DD-PBE0 on HSE06 geometries gives Cu at the Si position (Cu_Si) in 3C-SiC [F-43m] (3C polytype, charge -2, spin 1/2, about C1 symmetry, nucleus: C with 3 Si at 1.80 to 1.83 Å and 1 Cu at 2.03 Å, 2.03 Å from the atom with the most spin) a ¹³C Fermi contact term a of 17.0 MHz, a ¹³C anisotropic hyperfine parameter b (A∥ = a + 2b) of 8.85 MHz and a Voronoi atomic spin population ρ of 0.088 electrons.